r²SCAN+rVV10 gives tetragonal WSi2 [I4/mmm, #139] a density of states N(E) averaged over approximately EF ± 0.4 eV of 0.105 states/eV per atom.
PBE+SOC gives C15 TaCr2 (remark: doubtful) a density of states N(E) averaged over approximately EF ± 0.4 eV of 0.970 states/eV per atom.
PBEsol gives Pt substituting for Ag (site 2 of 2) in 4H-Ag [P63/mmc] (1 in 36) (remark: doubtful) a density of states N(E) averaged over approximately EF ± 0.4 eV of 0.297 states/eV per atom.
PBEsol predicts that a neutral oxygen monovacancy (next to 2 Re) in WReO6 [P4/mmm, #123] (supercell size: 32 atoms) has a density of states N(E) averaged over approximately EF ± 0.4 eV of 0.263 states/eV per atom.
PBE gives substitutional silicon on the germanium site in ordered Sn0.5Ge0.5 [C2/m, #12] (5.56% Si-doped, under +4.5% (010) epitaxial strain) (remark: doubtful: it relaxed to a cell whose proportions differ from the given one's by over 8%) a density of states N(E) averaged over approximately EF ± 0.4 eV of 0.466 states/eV per atom.
r²SCAN gives As substituting for Te (3-fold site) in a sheet of GeIn2Te4 (1 in 16) a density of states N(E) averaged over approximately EF ± 0.4 eV of 0.257 states/eV per atom.
r²SCAN+rVV10 gives a neutral La vacancy in rock-salt LaSb [Fm-3m] (32-atom cell) a density of states N(E) averaged over approximately EF ± 0.4 eV of 0.340 states/eV per atom.
r²SCAN predicts that CoNi3Si8 [Pmmm] has a density of states N(E) averaged over approximately EF ± 0.4 eV of 0.169 states/eV per atom.
LDA predicts that a neutral silicon monovacancy (site 2 of 2) in MoSiC2 [P3m1, #156] (supercell size: 32 atoms) has a density of states N(E) averaged over approximately EF ± 0.4 eV of 0.441 states/eV per atom.
LDA predicts that a neutral oxygen monovacancy (next to 2 Zr) in Ba2TaZrO6 [P4/mmm, #123] (supercell size: 30 atoms) has a density of states N(E) averaged over approximately EF ± 0.4 eV of 0.258 states/eV per atom.
r²SCAN predicts that YSe [Immm] has a density of states N(E) averaged over approximately EF ± 0.4 eV of 0.453 states/eV per atom.
r²SCAN predicts that TaNbTi6Si8 [Fmmm] has a density of states N(E) averaged over approximately EF ± 0.4 eV of 0.541 states/eV per atom.
revPBE gives LaY2 [P-6m2] a density of states N(E) averaged over approximately EF ± 0.4 eV of 1.686 states/eV per atom.
PBEsol gives CuIr [P4/mmm] a density of states N(E) averaged over approximately EF ± 0.4 eV of 1.330 states/eV per atom, an isotropically averaged Drude plasma energy of 7.522 eV, an unscreened plasma energy in the basal plane of 8.116 eV, a Drude plasma energy ħω_p along the c axis of 6.163 eV, a mean ρ0 × λ over crystal directions of 4.381 10⁻¹⁶ Ω m² and a (ρλ)_ab of 4.003 10⁻¹⁶ Ω m².
PBE+D3(BJ) predicts that Li2Zn2GaSb [Pm, #6] has a density of states N(E) averaged over approximately EF ± 0.4 eV of 0.185 states/eV per atom.
SCAN predicts that Ti substituting for Zr (site 1 of 3) in HfZr3N4 [P-3m1] (16.7% Ti) has a density of states N(E) averaged over approximately EF ± 0.4 eV of 0.264 states/eV per atom.